Calculated properties

A (110)-oriented surface of Ti2Ag3 in No. 129 (7.1 Å film) was studied in r²SCAN, where its average nearest-neighbor distance equals 2.747 Å, its slab thickness between the outermost nuclei equals 4.897 Å and its shortest interatomic distance equals 2.686 Å.

A (001)-oriented surface of Co4InS8 in No. 216 (14.4 Å film) was studied in GGA-PBEsol, where its average nearest-neighbor distance equals 2.214 Å, its slab thickness between the outermost nuclei equals 12.50 Å and its shortest interatomic distance equals 2.109 Å.

A (11-20)-oriented surface of RuRh2 in No. 164 (6.7 Å film) was studied in r²SCAN, where its average nearest-neighbor distance equals 2.554 Å, its slab thickness between the outermost nuclei equals 5.153 Å and its shortest interatomic distance equals 2.506 Å.

A (001)-oriented surface of SbVO4 in No. 14 (5.2 Å film) was studied in GGA-PBEsol (remark: not the ground state), where its average nearest-neighbor distance equals 1.807 Å, its slab thickness between the outermost nuclei equals 3.964 Å and its shortest interatomic distance equals 1.666 Å.

Within r²SCAN, a (0001)-oriented surface of Au2In3 in No. 194 (13.2 Å film) is found to have an average nearest-neighbor distance of 2.788 Å, a slab thickness between the outermost nuclei of 11.25 Å and a shortest interatomic distance of 2.741 Å.

A (11-20)-oriented surface of Zr2TiNbN4 in No. 187 (4.6 Å film) was studied in r²SCAN, where its average nearest-neighbor distance equals 2.027 Å, its slab thickness between the outermost nuclei equals 3.015 Å and its shortest interatomic distance equals 1.913 Å.

Within r²SCAN, the (110) surface of Ti5MnRh4 in P4/mmm (8.4 Å film) is found to have an average nearest-neighbor distance of 2.541 Å, a slab thickness between the outermost nuclei of 6.661 Å and a shortest interatomic distance of 2.399 Å.

A (010)-oriented surface of BaCo2Ga5 in No. 71 (6.9 Å film) was studied in r²SCAN, where its average nearest-neighbor distance equals 2.431 Å, its slab thickness between the outermost nuclei equals 5.723 Å and its shortest interatomic distance equals 2.239 Å.

Within r²SCAN, the (10-10) surface of CrRh5 in P-62m (12.0 Å film) is found to have an average nearest-neighbor distance of 2.577 Å, a slab thickness between the outermost nuclei of 10.64 Å and a shortest interatomic distance of 2.526 Å.

A (110)-oriented surface of Ta4WMn5 in No. 123 (8.5 Å film) was studied in r²SCAN, where its average nearest-neighbor distance equals 2.527 Å, its slab thickness between the outermost nuclei equals 6.508 Å and its shortest interatomic distance equals 2.399 Å.

Within HSE, a (010)-oriented surface of BaCu2HfSe4 in No. 23 (11.5 Å film) is found to have an average nearest-neighbor distance of 2.485 Å, a slab thickness between the outermost nuclei of 10.91 Å and a shortest interatomic distance of 2.305 Å.

A two-dimensional crystal of At in No. 64 (2 layers) was studied in HSE06+D3, where its average nearest-neighbor distance equals 2.935 Å, its thickness excluding van der Waals radii equals 4.110 Å and its average interlayer distance d equals 4.110 Å.

A (10-10)-oriented surface of Mn5Co in No. 189 (11.1 Å film) was studied in GGA-PBEsol (remark: doubtful), where its average nearest-neighbor distance equals 2.381 Å, its slab thickness between the outermost nuclei equals 10.02 Å and its shortest interatomic distance equals 2.354 Å.

The (100) surface of TiTa2Si2 in P4/mbm (6.6 Å film) was studied in r²SCAN, where its average nearest-neighbor distance equals 2.516 Å, its slab thickness between the outermost nuclei equals 5.159 Å and its shortest interatomic distance equals 2.439 Å.

Within GGA-PBEsol, a (100)-oriented surface of RbO2F2 in No. 12 (13.3 Å film) is found to have an average nearest-neighbor distance of 1.802 Å, a slab thickness between the outermost nuclei of 10.76 Å and a shortest interatomic distance of 1.174 Å.

Within GGA-PBEsol, a thin (010)-oriented layer of RhCu5 (about 7 Å thick, with Ni for the outermost Cu) is found to have an average nearest-neighbor distance of 2.444 Å, a thickness excluding van der Waals radii of 5.430 Å and a dNN between a substituted site and the rest of the film of 2.424 Å.